Calculated properties

PBEsol (partly with r2SCAN force constants) + T-matrix and Boltzmann transport run on zincblende boron arsenide, F-for-As substitution (F_As), q = +1, S = 1/2, F relaxed off-site, no electron-phonon scattering (remark: the same calculation in r2SCAN missed its lab check on dopants that give free carriers; leaves out scattering by the defect's spin or reorientation; from a small supercell, whose images affect the defect strongly) finished: κL at 300 K with 1 × 10¹⁷ defects/cm³ = 1210 W/(m K), lattice component of the thermal conductivity at 300 K with 1 × 10¹⁸ defects per cm³ = 929 W/(m K), phonon thermal conductivity at 300 K and a defect density of 1 × 10¹⁹ cm⁻³ = 332 W/(m K), lattice thermal conductivity at 300 K for a defect concentration of 1 × 10²⁰ cm⁻³ = 86.7 W/(m K)
r2SCAN + T-matrix and Boltzmann transport run on 4H-silicon carbide, Cu-for-C substitution (Cu_C), 4H structure, k site of the C sublattice, charge state 0, 2S = 3, n_def = 1e20 cm⁻³, isotropic average (remark: this method missed its lab check; leaves out scattering by the defect's spin or reorientation) finished: κ_lat at 300 K with the defects modeled as pure mass disorder = 217 W/(m K), lattice thermal conductivity at 300 K with defect scattering from force-constant changes only = 235 W/(m K)
PBEsol (partly with r2SCAN force constants) + T-matrix and Boltzmann transport run on BN (boron nitride) (space group #216), As-for-B substitution (As_B), +2 charge state, 1 × 10²⁰ defects per cm³, excluding phonon scattering by free carriers (remark: the same calculation in r2SCAN missed its lab check on dopants that give free carriers; the defect's scattering is probably a little low; from a small supercell, whose images affect the defect strongly) finished: lattice thermal conductivity at 300 K with defect scattering from force-constant changes only = 658 W/(m K)
HSE06 (partly with r2SCAN force constants) + T-matrix and Boltzmann transport run on diamond-cubic Ge (space group Fd-3m), V on Ge's site, charge -1, 2 unpaired electrons, no free-carrier scattering (remark: the same calculation in r2SCAN missed its lab check on dopants that give free carriers; leaves out scattering by the defect's spin or reorientation; from a small supercell, whose images affect the defect strongly) finished: κL at 300 K with 1 × 10¹⁷ defects/cm³ = 66.4 W/(m K), lattice component of the thermal conductivity at 300 K with 1 × 10¹⁸ defects per cm³ = 65.6 W/(m K), phonon thermal conductivity at 300 K and a defect density of 1 × 10¹⁹ cm⁻³ = 59.5 W/(m K), lattice thermal conductivity at 300 K for a defect concentration of 1 × 10²⁰ cm⁻³ = 40.3 W/(m K), lattice thermal conductivity at 300 K for a defect concentration of 1 × 10²¹ cm⁻³ = 17.3 W/(m K)
PBEsol (partly with r2SCAN force constants) + T-matrix and Boltzmann transport run on zincblende indium(III) arsenide (space group #216), Al-for-In substitution (Al_In), charge state q = 0 (remark: the same calculation in r2SCAN missed its lab check; the host's gap nearly or wholly closes in this functional) finished: κL at 300 K with 1 × 10¹⁷ defects/cm³ = 20.8 W/(m K), lattice component of the thermal conductivity at 300 K with 1 × 10¹⁸ defects per cm³ = 20.7 W/(m K), phonon thermal conductivity at 300 K and a defect density of 1 × 10¹⁹ cm⁻³ = 20.0 W/(m K), lattice thermal conductivity at 300 K for a defect concentration of 1 × 10²⁰ cm⁻³ = 16.0 W/(m K), lattice thermal conductivity at 300 K for a defect concentration of 1 × 10²¹ cm⁻³ = 8.21 W/(m K)
HSE06 (partly with r2SCAN force constants) + T-matrix and Boltzmann transport run on zincblende gallium(III) arsenide (space group #216), Sn-for-As substitution (Sn_As), defects of charge -1, ignoring scattering from mobile carriers (remark: the same calculation in r2SCAN missed its lab check on dopants that give free carriers; the defect's scattering is probably a little low) finished: κL at 300 K with 1 × 10¹⁷ defects/cm³ = 46.2 W/(m K), lattice component of the thermal conductivity at 300 K with 1 × 10¹⁸ defects per cm³ = 45.9 W/(m K), phonon thermal conductivity at 300 K and a defect density of 1 × 10¹⁹ cm⁻³ = 43.8 W/(m K), lattice thermal conductivity at 300 K for a defect concentration of 1 × 10²⁰ cm⁻³ = 33.6 W/(m K), lattice thermal conductivity at 300 K for a defect concentration of 1 × 10²¹ cm⁻³ = 17.9 W/(m K)
r2SCAN + T-matrix and Boltzmann transport run on 2H-aluminum nitride, As-for-Al substitution (As_Al), neutral defects, 1 × 10²⁰ cm⁻³, directionally averaged (remark: this method missed its lab check) finished: κ_lat at 300 K with the defects modeled as pure mass disorder = 184 W/(m K), lattice thermal conductivity at 300 K with defect scattering from force-constant changes only = 153 W/(m K)
PBEsol (partly with r2SCAN force constants) + T-matrix and Boltzmann transport run on bixbyite indium sesquioxide (space group #206), Cr-for-In substitution (Cr_In), C2-symmetric In site, charge +1, 2 unpaired electrons, no free-carrier scattering (remark: the same calculation in r2SCAN missed its lab check on dopants that give free carriers; the defect's scattering is probably a little low; leaves out scattering by the defect's spin or reorientation) finished: κL at 300 K with 1 × 10¹⁷ defects/cm³ = 12.8 W/(m K), lattice component of the thermal conductivity at 300 K with 1 × 10¹⁸ defects per cm³ = 12.8 W/(m K), phonon thermal conductivity at 300 K and a defect density of 1 × 10¹⁹ cm⁻³ = 12.7 W/(m K), lattice thermal conductivity at 300 K for a defect concentration of 1 × 10²⁰ cm⁻³ = 11.9 W/(m K), lattice thermal conductivity at 300 K for a defect concentration of 1 × 10²¹ cm⁻³ = 8.79 W/(m K)
r2SCAN + T-matrix and Boltzmann transport run on C (carbon) (space group #227), substitutional Pt atom (Pt_C), charge state +1, 1 unpaired electron, free-carrier scattering neglected, defect concentration 1 × 10²⁰ cm⁻³ (remark: this method missed its lab check on dopants that give free carriers; leaves out scattering by the defect's spin or reorientation; rough, as its electronic state depends on the k-points; the force constants are rough) finished: κ_lat at 300 K with the defects modeled as pure mass disorder = 491 W/(m K), lattice thermal conductivity at 300 K with defect scattering from force-constant changes only = 493 W/(m K)
r2SCAN + T-matrix and Boltzmann transport run on MgO (magnesia) (space group #225), Ce-for-Mg substitution (Ce_Mg), defects of charge +2, ignoring scattering from mobile carriers (remark: this method missed its lab check on dopants that give free carriers; the defect's scattering is probably a little low) finished: κL at 300 K with 1 × 10¹⁷ defects/cm³ = 53.7 W/(m K), lattice component of the thermal conductivity at 300 K with 1 × 10¹⁸ defects per cm³ = 53.3 W/(m K), phonon thermal conductivity at 300 K and a defect density of 1 × 10¹⁹ cm⁻³ = 49.7 W/(m K), lattice thermal conductivity at 300 K for a defect concentration of 1 × 10²⁰ cm⁻³ = 34.4 W/(m K), lattice thermal conductivity at 300 K for a defect concentration of 1 × 10²¹ cm⁻³ = 13.4 W/(m K)
HSE06 (partly with r2SCAN force constants) + T-matrix and Boltzmann transport run on zincblende aluminum arsenide, P-for-Al substitution (P_Al), charge q = 0, n_def = 1×10²⁰ cm⁻³ (remark: the same calculation in r2SCAN missed its lab check; from a small supercell, whose images affect the defect strongly; the force constants are rough) finished: kL (T = 300 K, boundary scattering length 20 nm) = 6.59 W/(m K), kL (T = 300 K, boundary scattering length 100 nm) = 12.2 W/(m K), kL (T = 300 K, boundary scattering length 1000 nm) = 17.9 W/(m K)
HSE06 (partly with r2SCAN force constants) + T-matrix and Boltzmann transport run on α-Al2O3 (space group R-3c), interstitial N, charge -3, no free-carrier scattering, 1e20 defects/cm³, averaged over directions (remark: the same calculation in r2SCAN missed its lab check on dopants that give free carriers; the defect's scattering is probably a little low) finished: LTC at 300 K with the defect modelled as massless and altering only the interatomic force constants = 27.1 W/(m K)